Computed values

1. Bi2MgPtO6 [#14]: r²SCAN 2p-projected electron count per O site in the occupied bands 5.0, occupied O 2p band centre relative to the VBM -3.54 eV
2. Fe4Pd15Zn [P4/mmm]: r²SCAN 3d-projected electron count per Fe site in the occupied bands 6.3, centroid of the occupied Fe 3d PDOS (E_F = 0) -4.05 eV, 4d-projected electron count per Pd site in the occupied bands 9.3, centroid of the occupied Pd 4d PDOS (E_F = 0) -2.90 eV, 3d-projected electron count per Zn site in the occupied bands 10, centroid of the occupied Zn 3d PDOS (E_F = 0) -6.98 eV
3. Y5Cu4In [#123]: r²SCAN 4d-projected electron count per Y site in the occupied bands 2.2, centroid of the occupied Y 4d PDOS (E_F = 0) -1.97 eV, 3d-projected electron count per Cu site in the occupied bands 9.7, centroid of the occupied Cu 3d PDOS (E_F = 0) -3.15 eV, 5s-projected electron count per In site in the occupied bands 1.1, centroid of the occupied In 5s PDOS (E_F = 0) -5.78 eV
4. Ta6RhPt5 [#71]: r²SCAN 5d-projected electron count per Ta site in the occupied bands 4.0, centroid of the occupied Ta 5d PDOS (E_F = 0) -2.74 eV, 4d-projected electron count per Rh site in the occupied bands 8.2, centroid of the occupied Rh 4d PDOS (E_F = 0) -3.19 eV, 5d-projected electron count per Pt site in the occupied bands 8.8, centroid of the occupied Pt 5d PDOS (E_F = 0) -4.41 eV